We ran transition-state theory on rev-vdW-DF2 on r²SCAN+rVV10 geometries on one Ne atom in amorphous Y2Si2O7 (remark: not checked against measurements; a learned potential made the glass; uncertain by an order of magnitude or more; a real film may be far more permeable) and found that its log10 of the permeability in mol/(m s Pa) (dilute gas, 25 °C, median over 5 cells) is -50.2, its log10 of the permeability in mol/(m s Pa) (dilute gas, 200 °C, median over 5 cells) is -36.7, its log10 of the permeability in mol/(m s Pa) (dilute gas, 400 °C, median over 5 cells) is -29.9 and its log10 of the permeability in mol/(m s Pa) (dilute gas, 900 °C, median over 5 cells) is -23.0.
We ran r2SCAN meta-GGA on an In atom (bonded to 5 O; to 6 O without the defect; 2.66 Å from the defect) at interstitial H (charge -1; as a hydroxyl; nearest metals Zn at 2.5 Å, In at 2.5 Å, Zn at 2.6 Å, In at 2.7 Å and Zn at 2.7 Å) in a-In-Zn-O (cation ratio In:Zn = 1:3) (remark: not checked against measurements; a learned potential made the glass; it may ionize in a larger cell; metals trap two of the electrons, and in HSE06 such forms are almost never as stable as charge +1; without the cell's charged background, about 0.2 eV higher per unit of positive charge; with the core hole its sign may differ) and found that its initial-state In 1s binding-energy shift (relative to its element's mean in the defect-free film) is 0.20 eV and its initial-state In 1s binding-energy shift (relative to the same atom without the defect) is 0.21 eV.
We ran LAK on r²SCAN geometries on an In atom (neighbours O at 2.11, 2.14, 2.14, 2.19 and 2.35 Å; nearest metal In at 3.09 Å; 2.5 Å from the defect) at an O vacancy holding one H (charge 0; as H on metal; the missing O was bonded to 4 In; nearest metals In at 2.4 Å, In at 2.5 Å, In at 2.5 Å, In at 2.5 Å and In at 2.6 Å) in amorphous In2O3 (remark: not checked against measurements; a learned potential made the glass; it may ionize in a larger cell; the isotropic part lacks core polarization; this form is never the stable one in HSE06) and found that its isotropic ¹¹⁵In hyperfine coupling is 436 MHz, its principal ¹¹⁵In hyperfine value (smallest in size) is 403 MHz, its principal ¹¹⁵In hyperfine value (middle in size) is 406 MHz and its principal ¹¹⁵In hyperfine value (largest in size) is 499 MHz.
We ran HSE06 hybrid DFT on the (N(i)–In(Ga)) defect complex in wurtzite GaN in #186 (total spin moment of 1 μB in the 0 charge state and 0 μB in the -1 charge state) (remark: the pair isn't bound at some charges; such values missed their lab check) and found that its relaxation energy (charge 0, from the geometry of charge -1) is 0.87 eV, its Huang Rhys factor (charge 0, from the geometry of charge -1) is 26, its effective phonon energy (charge 0, along the 0/-1 configuration coordinate) is 30 meV, its relaxation energy (charge -1, from the geometry of charge 0) is 0.84 eV, its Huang Rhys factor (charge -1, from the geometry of charge 0) is 22 and its effective phonon energy (charge -1, along the 0/-1 configuration coordinate) is 34 meV.